The initial uptake of MoCl5 after the inhibitor trichloro(propyl)silane (100 Pa; a layer with a one-molecule gap in each cell wherever it stays) on bare W(110) vs. amorphous Si3N4, NH2 and NH densities 4.3 and 4.3 nm⁻² (gas-phase precursor at a pressure of 10 Pa) was studied in transition-state theory on r2SCAN+rVV10 (no better than guessing on published processes) (remark: this method missed its lab check on sticking probabilities; first steps on ideal surfaces, not a film's selectivity; one patch of a glass that a learned potential made; the slab has a lower form; this approach missed its lab check on selectivity; uptake on Si3N4 is rough; uptake on W(110) is rough), where its log10 of the uptake rate on W(110) over that on Si3N4 (250 °C) equals 10.7.